DFT results

| Crystal | Space group | System | Theory | Remark | Result |
|---|---|---|---|---|---|
| gas-phase reaction AsH2(OiPr) → AsH3 + Me2CO | - | - | ωB97M(2)//PBE0-D3(BJ) | not checked against measurements | enthalpy of activation at 298 K (one step) 273.5 kJ mol⁻¹ |
| monoclinic (P21/c) Hf0.5Zr0.5O2 with Si on 6.25% of the cation sites and uncompensated vacancies on 1.56% of the O sites | - | stress-free, one quasi-random Hf15Zr15Si2O63 cell | HSE06 | not checked against measurements | mean static k value at fixed strain 18.2; tr(ε_∞)/3 4.40; smallest principal value of ε_r^S (static) 15.5; second-largest principal static permittivity at constant strain 18.4; highest principal static relative permittivity at constant strain 20.5 |
| a-Al₂O₃ slab with 7.2 surface OH per nm² | - | reaction O-H* + MoO2Cl2 → O-MoO2Cl* + HCl at a full inhibitor layer of methanesulfonic acid (bound by MeSO3H + OH* → CH3SO3* + H2O; 3.6 per nm²), 1.11 nm² periodic slab model | HSE06-D3(BJ)//r2SCAN+rVV10 | not checked against measurements; one patch of a glass that a learned potential made; the slab has a lower form | TS energy relative to separated reactants 1.06 eV; transition-state energy relative to the adsorbed state 2.10 eV; reaction energy with the products still adsorbed, referenced to the separated reactants 0.14 eV; overall energy change of reaction from isolated reactants to isolated products 0.35 eV |
| a-SiO₂ slab with 4.1 surface OH per nm² | - | reaction [C5H9O2]* + HfCl4 → Cl* + [C5H9O2]HfCl3 at a full inhibitor layer of pivalic acid (bound by tBuCOOH + OH* → C5H9O2* + H2O; 2.8 per nm²), 1.45 nm² periodic slab model | r2SCAN+rVV10 | not checked against measurements; one patch of a glass that a learned potential made; the slab has a lower form | reaction energy with the products still adsorbed, referenced to the separated reactants -0.63 eV; overall energy change of reaction from isolated reactants to isolated products 0.26 eV |
| amorphous InGaZnO₄ | - | In atom (bonded to 5 O; 3.67 Å from the defect) at an O vacancy holding one H (charge -1; as H on metal; the missing O was bonded to 2 Ga and 1 Zn; nearest metals Zn at 1.6 Å, Ga at 1.8 Å, Ga at 1.9 Å, Zn at 3.2 Å and In at 3.3 Å) | r2SCAN | such values missed their lab check, which had only other elements; a learned potential made the glass; it may ionize in a larger cell; metals trap two of the electrons, and in HSE06 such forms are almost never as stable as charge +1 | ¹¹⁵In C_Q 195 MHz; EFG asymmetry parameter η 0.34 |
| monoclinic hafnium dioxide | - | Br-on-O substitution, O site with Hf coordination number 3 and average bond distance 2.08 Å, supercell moment 0 μB for charge +5, 1 μB for charge +4 | HSE06 | it has rearranged away from the named sites; one charge is never the lowest (negative U); an unsure charge correction; the host also self-traps holes; such energies were too low in their lab check | vertical photoionization energy for hole emission from charge state +5 2.41 eV |
| In3AlAs4 | P-43m | Sb on Al's site, an ordered alloy | DD-RSH-CAM | spin-orbit coupling matters here, and is left out | transition level ε(+2/+1) measured from the VBM 0.74 eV; transition level ε(+2/+1) measured down from the CBM 0.41 eV; transition level ε(+1/0) measured from the VBM 1.08 eV; transition level ε(+1/0) measured down from the CBM 0.07 eV |
| gas-phase electron-impact dissociative ionization HNO₃ + e⁻ → NO₃⁺ (weakly bound complex) + H + 2e⁻ | - | parent molecule: nitric acid | B2GP-PLYP-D3(BJ)//ωB97X-D3(BJ) | this method's mean absolute error is over its lab check's limit | thermodynamic energy threshold E_thr at 0 K 15.49 eV |
| amorphous 5:1:3 indium-gallium-zinc oxide | - | O atom (neighbours Zn at 2.02 Å (which has 4 O), Zn at 2.04 Å (4 O), In at 2.18 Å (5 O), In at 2.21 Å (6 O)), defect-free, melt-quenched sample 3 | r2SCAN | not checked against measurements; a learned potential made the glass | initial-state ΔBE(O 1s) vs. the O mean in the defect-free film 0.33 eV |
| pristine (100) surface of TiN | - | reaction Ru(C6H6)(chd) → Ru(chd)* + C6H6* (Ru(C6H6)(chd) = (benzene)(1,3-cyclohexadiene)ruthenium) at a full inhibitor layer of bis(dimethylamino)dimethylsilane (bound by SiMe2(NMe2)2 → SiC4H12N* + C2H6N*; 1.1 per nm²), less one molecule per cell,, lateral cell area 1.78 nm², under 10 Pa of gas | transition-state theory on r2SCAN+rVV10 | not checked against measurements; a by-product's leaving isn't counted; from a constrained structure, not a true saddle; with estimated vibrations | base-10 logarithm of the per-site net rate in s⁻¹ at 150 °C, assuming no competing reactions 3.2; base-10 logarithm of the per-site net rate in s⁻¹ at 250 °C, assuming no competing reactions 2.4; base-10 logarithm of the per-site net rate in s⁻¹ at 350 °C, assuming no competing reactions 1.6 |
| HBr adsorbed on the clean Ru(0001) surface | - | intact molecule, surface coverage 0.99 nm^-2 | vdW-DF2 | the same calculation in r2SCAN+rVV10 missed its lab check; at best metastable, as a reacted form is lower in r2SCAN+rVV10 | electronic adsorption energy ΔE_ads, exothermic negative -0.26 eV |
| amorphous 1:2:1 indium-gallium-zinc oxide | - | H atom (neighbours Ga at 1.71 Å (which has 3 O); nearest O at 2.25 and 2.35 Å) with the most spin in its sphere at interstitial H (charge 0; as H on metal; nearest metals Ga at 1.7 Å, Ga at 2.7 Å, In at 2.9 Å, Ga at 3.0 Å and Ga at 3.1 Å) | LAK on r2SCAN geometries | a learned potential made the glass; this form is never the stable one in HSE06 | isotropic ¹H HFCC 939 MHz; ¹H hyperfine coupling tensor principal component (smallest in magnitude) 931 MHz; ¹H hyperfine coupling tensor principal component (intermediate in magnitude) 936 MHz; ¹H A-tensor principal value (largest by absolute value) 949 MHz |